Simulation summary

Within r2SCAN meta-GGA, Au₅Ca₄Ge₂ (P2/m) is found to have an electric field gradient Vzz at Ge of -4.29 ×10²¹ V/m², a ηQ(Ge) of 0.56, an absolute value of the nuclear quadrupole coupling constant of germanium of 20.3 MHz and a maximum germanium nuclear quadrupole resonance (NQR) frequency of 3.30 MHz.